First-principles data

PBEsol + Boltzmann transport with electron-phonon scattering predicts that B2 AlSc (Pm-3m) (remark: the same calculation in r2SCAN missed its lab check on Hall coefficients for a constant mean free path) has an ordinary weak-field Hall coefficient at 295 K (negative if electron-like) of -0.448 ×10⁻¹⁰ m³/C and a phonon-limited Hall mobility at 295 K of 2.9 cm²/(V s).